DFT results

Formula & Case & Theory & Remark & Binding energy per atom against isolated adatoms (positive if bound) [eV] & Energy to detach one atom as an isolated adatom [eV] & Energy per atom relative to the bulk metal [eV] & Binding energy per atom against free atoms (positive if bound) [eV] & Energy to split into adsorbed clusters of 3 and 2 atoms [eV] \\
\hline
clean TiN(100) surface with an adsorbed Fe_5 cluster & most stable configuration found, no reaction with the surface & r²SCAN+rVV10 & this method missed its lab check; its magnetic state differs between methods & 0.91 & 1.30 & 1.39 & 3.49 & 2.50 \\